Computed values

1. AgZnTe₂ (silver zinc telluride), thin (110)-oriented layer, thickness ≈ 9 Å: SOGGA average DOS within approximately ±0.2 eV of the Fermi level 0.626 states/eV per atom
2. intermetallic YPtNi [P6̄2m], (101̄0)-oriented surface, 17.6-Å-thick slab: r2SCAN+rVV10 average DOS within approximately ±0.2 eV of the Fermi level 0.617 states/eV per atom